r2SCAN meta-GGA run on A-site-ordered perovskite V4Cu3NaO12 finished: nearest neighbours (V–O) = 1.90 Å, nearest neighbours (Cu–O) = 1.96 Å, nearest neighbours (Na–O) = 2.57 Å